r2SCAN+rVV10 gives Ca(PF6)2 in P-4m2 a ΔE_f of -3.12 eV per atom.

r2SCAN+rVV10, against HSE06's band edges predicts that interstitial H in AgBeGaTe3 in Cm has a donor level below the CBM of 0.81 eV, a defect acceptor level above the valence band edge of 0.42 eV, a depth ΔE of the deepest defect level from the closer of E_c and E_v of 0.42 eV and a formation energy of H_i⁺ at the VBM of 1.41 eV.

DFT-r2SCAN gives Sr2Pd3H9 in P4/mmm a theoretical VBM–CBM gap of 0.00 eV.

DFT-r2SCAN predicts that WNiPd(010) surface in Pmmn (treated as non-magnetic) has an E_surf of 2.49 J/m^2.

DFT-r2SCAN gives Pt4P(0001) surface in R-3m an E_surf of 0.74 J/m^2.

DFT-HSE06 gives Mg2ZnO3 in Cmc2_1 a ΔE_f of -2.32 eV per atom.

DFT-r2SCAN predicts that Zr2ReAl3 in P6_3/mmc has a theoretical VBM–CBM gap of 0.00 eV.

DFT-HSE06 predicts that CuMg5O6 in C2/m has a ΔE_f of -2.42 eV per atom.

r2SCAN+rVV10 gives Pt2InP in P-4m2 a ΔE_f of -0.30 eV per atom.

DFT-r2SCAN predicts that Heusler Pd2HfAl has a V/N of 16.3 Å^3/atom.

r2SCAN+rVV10 predicts that InCl in Pm-3m has a shear modulus G of 9 GPa and an elastic modulus (E) of 24 GPa.

DFT-r2SCAN predicts that AgZn2(AsO4)2(001) surface in P-1 has an ionization potential of 7.59 eV.

DFT-r2SCAN predicts that SrZn3Al2 in Pnma has a ΔE_f of -0.23 eV per atom.

DFT-r2SCAN gives Pd as a dilute alloying solute in HfGe in Pnma a solution energy of Pd of -0.10 eV, an enthalpy of solution of Pd at saturation of 1.08 eV, a change in crystal volume on incorporating a single palladium impurity of 2.9 Å^3 and a binding energy between a vacancy and a solute Pd atom of 0.20 eV.

r2SCAN+rVV10 gives Ba2Ge2BN in Imm2 a ΔE_f of -0.94 eV per atom.

DFT-r2SCAN predicts that Y3Pa3Ge2Si9 in Pmma has a ΔE_f of -0.61 eV per atom.